First-principles data

formula & symmetry & theory & volume [Å³/atom] \\
\hline
copper silver oxide (Cu$_{5}$AgO$_{2}$) & Cm & r²SCAN & 11.7 \\